Calculated properties

amorphous ternary oxide containing gallium and zinc in a mole ratio of 2 to 1, Zn atom (bonded to 4 O; 3.82 Å from the defect) at an O vacancy holding one H (charge -1; as H on metal; the missing O was bonded to 2 Ga and 2 Zn; nearest metals Ga at 1.8 Å, Zn at 2.1 Å, Zn at 2.1 Å, Ga at 2.4 Å and Ga at 3.3 Å) by r2SCAN meta-GGA (remark: such values missed their lab check; a learned potential made the glass; metals trap two of the electrons; includes a lasting rearrangement of the glass) => QCC C_Q for Zn-67 9.0 MHz, η_Q 0.50
bare (100)-oriented silicon surface with asymmetric dimers in a primitive (2×2) pattern, C atom (bonded to 3 C and N; C-C 1.52 to 1.53 Å, C-N 1.55 Å) of intact adsorbed SiH2(NHtBu)2, at a coverage of 0.42/nm² by r²SCAN on r²SCAN+rVV10 geometries (remark: at best metastable, as a reacted form is lower) => ground-state partial charge on C from Bader analysis 0.28 e, Bader atomic charge q(C) in the core-hole final state, hole charge counted -0.73 e, core-hole-induced increase in the adsorbate's Bader electron count (overestimates CT) 0.24
product complex (PC) for GaClF₂ + HCl → GaCl₂F + HF (protolysis, gas phase), spin-zero state by ωB97X-D3(BJ) => ΔS(298 K, 1 bar) relative to separated reactants -117.0 J/(mol K), Σq_Hirshfeld (atoms of reactant 1) -0.04 e
C diffusion in the W bulk by RPBE (remark: the same calculation in r2SCAN missed its lab check) => migration energy of the C interstitial 1.48 eV
dissociation of adsorbed Ir(CH₂CHCH₂)₃ into adsorbed Ir(CH₂CHCH₂)₂(CH₂CHCH) and H on CH₂CHCH₂-precovered Ir(111) (3.1 CH₂CHCH₂ per nm²), slab cell with a surface area of 1.61 nm² by harmonic transition-state theory on RPBE//rev-vdW-DF2 (remark: the barrier may be far too high, as the path may not begin at the reactant's lowest pose; may be too fast, as any rise to the separated fragments isn't counted; the reactant is unbound in this method, so this means little) => log10 of the forward rate constant in s⁻¹ at 200 °C 9.0, log10 of the forward rate constant in s⁻¹ at 300 °C 9.7, log10 of the forward rate constant in s⁻¹ at 400 °C 10.2
a-InGaZnO (In:Ga:Zn = 2:3:1), H atom (neighbours Ga at 1.62 Å (which has 3 O), In at 2.42 Å (5 O); nearest O at 2.85 and 2.86 Å) at an O vacancy holding one H (charge +1; as H on metal; the missing O was bonded to 2 In and 2 Ga; nearest metals Ga at 1.9 Å, In at 2.3 Å, Ga at 2.5 Å, In at 2.8 Å and Ga at 3.6 Å) by r2SCAN meta-GGA (remark: such values missed their lab check, which had only other elements; a learned potential made the glass) => ²H NMR quadrupolar coupling parameter C_Q 0.066 MHz, η_Q 0.04
reaction SiI₃OCH(CH₂N(CH₃)₂)(CH₃)* ⟶ dmap* + SiI₃* on a NiSi(010) slab terminated by Ni and Si (cell axes ordered b < a < c), dmap: 1-dimethylamino-2-propoxide by harmonic transition-state theory on RPBE//rev-vdW-DF2 (remark: the path may rise further; it probably has a faster way to split; may include a sideways shift of the top layer, which this method favours; only an estimate, as no saddle converged) => log10 of the reaction probability per gas-surface collision at 300 °C -13.9
Al(CH₃)₂Cl* → Al(CH₃)₂* + Cl* on Al-terminated Al₃Ti(110) with 17.1 Al/nm² preadsorbed, slab cell with a surface area of 1.4 nm² by harmonic transition-state theory on r²SCAN+rVV10//rev-vdW-DF2 (remark: the same calculation in rev-vdW-DF2 missed its lab check on clean surfaces' barriers; may be too fast, as any rise to the separated fragments isn't counted) => log10 of the forward rate constant in s⁻¹ at 200 °C 9.7, log10 of the forward rate constant in s⁻¹ at 300 °C 10.4, log10 of the forward rate constant in s⁻¹ at 400 °C 10.8, log10 of the reaction probability per gas-surface collision at 300 °C -0.1
adsorbed MoO₂Cl₂ on Mo(321) with preadsorbed Si at 5.4 atoms/nm², slab cell with a surface area of 1.11 nm² by RPBE//rev-vdW-DF2 (remark: the same calculation in rev-vdW-DF2 missed its lab check on clean surfaces; it may split as it lands) => adsorption energy E_ads (negative = bound) -2.02 eV
amorphous ternary oxide containing indium and zinc in a mole ratio of 2 to 1, Zn atom (bonded to 4 O; to 5 O without the defect; 2.33 Å from the defect) at interstitial H (charge -1; as a hydroxyl; nearest metals Zn at 2.3 Å, In at 2.5 Å, In at 2.7 Å, In at 2.8 Å and In at 2.9 Å) by HSE06 on r²SCAN geometries (remark: such values missed their lab check; a learned potential made the glass; it may ionize in a larger cell; metals trap two of the electrons, and in HSE06 such forms are almost never as stable as charge +1) => QCC C_Q for Zn-67 26.6 MHz
non-crystalline SiO₂ with 4.1 surface OH per nm², reaction O-H* + O-WCl5* → (O)2WCl4* + HCl (later ligand exchange; following O-H* + WCl6 → O-WCl5* + HCl; the grafted W is bonded to one O of the surface), in-plane supercell area 1.45 nm² by r²SCAN+rVV10 (remark: one patch of a glass that a learned potential made) => Bader charge of the reacting O atom at the transition state -1.45 e, Bader charge of the reacting H atom at the transition state 0.60 e, Bader charge of the reacting W atom at the transition state 2.69 e, Bader charge of the reacting Cl atom at the transition state -0.64 e
inward diffusion of S at the Si-terminated TaSi2(10-12) surface, 1.0 S atoms/nm², from its most stable site on the surface to that up to 2.15 Å deep by BEEF-vdW on rescaled rev-vdW-DF2 geometries (remark: not checked against measurements; a lower route may have been missed) => overall barrier height excluding zero-point energy 6.14 eV